Calculated properties

Task: estimate the r2SCAN ΔSCF on r2SCAN+rVV10 geometries result for a Ti atom (bonded to 4 Cl, and to 2 O of the surface) of intact adsorbed TiCl4 on pristine anatase TiO2(101) (θ = 0.86 nm⁻²) (remark: its lab check passed, but had no case like this; its calibration, in a metal, may not carry over; less sure for a transition metal in a compound).
Answer: core-level Ti 2p3/2 binding energy (from the vacuum level of the adsorbate-free surface, calibrated to one measured line) 463.38 eV